{"compound": "CuGePS", "space_group": "R3m", "system": "(11-20)-oriented surface, 5.6 Å slab", "method": "SOGGA", "E_vac − EF [eV]": 5.23}
{"compound": "IrNi4Zn5", "space_group": "P4/mmm", "system": "(110)-oriented surface, 4.1 Å slab", "method": "PBEsol", "E_vac − EF [eV]": 4.62}
{"compound": "rutile O2V", "system": "(001)-oriented surface, 5.6 Å slab", "method": "PBEsol", "E_vac − EF [eV]": 4.80, "observed": "O2V (P21/c): work function = 4.81 eV"}
{"compound": "Co2GePSr", "space_group": "I4mm", "system": "(100)-oriented surface, 5.7 Å slab", "method": "PBEsol", "E_vac − EF [eV]": 3.70}
{"compound": "CoRu3", "space_group": "P63/mmc", "system": "(0001)-oriented surface, 4.2 Å slab", "method": "MS0", "remark": "doubtful", "E_vac − EF [eV]": 5.09}
{"compound": "Hf2NiSi2", "space_group": "C2/m", "system": "(010)-oriented surface, 7.7 Å slab", "method": "PBEsol", "E_vac − EF [eV]": 4.34}
{"compound": "CMo2", "space_group": "P-31m", "system": "(10-10)-oriented surface, 13.5 Å slab", "method": "r²SCAN", "E_vac − EF [eV]": 4.39, "observed": "CMo2 (phase not stated): work function = 4.74 eV"}
{"compound": "Hf2Zr2NbN5", "space_group": "Imm2", "system": "(010) surface, 9.0 Å film", "method": "HSE06", "E_vac − EF [eV]": 2.09}
{"compound": "Al2CoFe", "system": "thin (110)-oriented layer, ≈8 Å thick, Co → Pt substitution at the outermost Co sites", "method": "r²SCAN", "remark": "doubtful", "E_vac − EF [eV]": 4.89}
{"compound": "CrB-type SiY", "space_group": "Cmcm", "system": "(001)-oriented surface, 22.8 Å slab", "method": "HSE06", "E_vac − EF [eV]": 3.11}
{"compound": "Fe11Si", "space_group": "Cmmm", "system": "(010)-oriented surface, 11.8 Å slab", "method": "HSE06", "remark": "doubtful", "E_vac − EF [eV]": 4.70}
{"compound": "Au2Ga2ScY", "system": "thin (11-20)-oriented layer, around 9 Å in thickness", "method": "HISS+SOC", "E_vac − EF [eV]": 4.39}
{"compound": "AlIrMn2", "space_group": "F-43m", "system": "(110)-oriented surface, 8.3 Å slab", "method": "r2SCAN+rVV10", "E_vac − EF [eV]": 4.62}
{"compound": "Nb2Ni6Ta5", "space_group": "R-3m", "system": "(10-11)-oriented surface, 4.2 Å slab", "method": "HISS", "E_vac − EF [eV]": 4.30}
{"compound": "Sc2Se", "space_group": "Pnma", "system": "(100)-oriented surface, 10.8 Å slab", "method": "HSE12", "E_vac − EF [eV]": 3.44}
{"compound": "InRh3", "space_group": "I4/mmm", "system": "(100)-oriented surface, 7.9 Å slab", "method": "MS0", "E_vac − EF [eV]": 4.78}
{"compound": "B4RuW", "space_group": "P-6m2", "system": "(11-20)-oriented surface, 8.7 Å slab", "method": "r²SCAN", "E_vac − EF [eV]": 4.77}
{"compound": "Si4Ta3Zr2", "space_group": "P21/c", "system": "(010)-oriented surface, 3.4 Å slab", "method": "HSE06", "E_vac − EF [eV]": 3.96}
{"compound": "Ir2AuZn3", "space_group": "P4/mmm", "system": "(101) surface, 11.6 Å film", "method": "optPBE-vdW", "E_vac − EF [eV]": 4.61}
{"compound": "Ge2MgSrZn2", "system": "thin (11-20)-oriented layer, ~9 Å thick, indexed on the ordered crystal's axes, outermost Zn replaced by Cd", "method": "PBEsol", "remark": "doubtful", "E_vac − EF [eV]": 3.48}
{"compound": "CaRhN", "space_group": "P4/mmm", "system": "(110) surface, 7.5 Å film", "method": "HSE06", "remark": "doubtful", "E_vac − EF [eV]": 3.63}
{"compound": "Au2Sc2Zn3", "space_group": "C2/m", "system": "(100)-oriented surface, 8.8 Å slab", "method": "r²SCAN", "E_vac − EF [eV]": 3.72}
{"compound": "CsCl-type PtSc", "system": "(110)-oriented surface, 6.9 Å slab", "method": "PBEsol", "E_vac − EF [eV]": 3.78}
{"compound": "Ge3Y", "space_group": "Cmcm", "system": "(100)-oriented surface, 8.0 Å slab", "method": "PBEsol", "E_vac − EF [eV]": 4.28}
{"compound": "rock-salt GaTe", "space_group": "Fm-3m", "system": "(110) surface, 8.2 Å film", "method": "PBEsol", "remark": "doubtful", "E_vac − EF [eV]": 4.65}
{"compound": "PtTe5", "system": "(100) film, about 10 Å thick", "method": "HSE12s+SOC", "E_vac − EF [eV]": 4.86}
{"compound": "ordered GaTe0.5S0.5", "space_group": "P63mc", "system": "two-dimensional crystal, thickness of 4 layers", "method": "rVV10", "remark": "doubtful", "E_vac − EF [eV]": 4.34}
{"compound": "Ni2Ru5", "space_group": "R-3m", "system": "(11-20)-oriented surface, 5.3 Å slab", "method": "PBEsol", "E_vac − EF [eV]": 4.64}
{"compound": "Ag5Au4", "space_group": "I4/mmm", "system": "(110)-oriented surface, 12.2 Å slab", "method": "r²SCAN", "E_vac − EF [eV]": 4.67}
{"compound": "Cu2Pt", "system": "thin (001)-oriented layer, ≈11 Å thick, Cu → Fe substitution at the outermost Cu sites", "method": "HSE06", "E_vac − EF [eV]": 4.77}
{"compound": "Pd3Pt", "space_group": "P-6m2", "system": "(11-20)-oriented surface, 6.8 Å slab", "method": "optB88-vdW", "E_vac − EF [eV]": 4.96}
{"compound": "Au8Hf2Zn", "space_group": "Immm", "system": "(001)-oriented surface, 12.7 Å slab", "method": "PBEsol", "E_vac − EF [eV]": 4.25}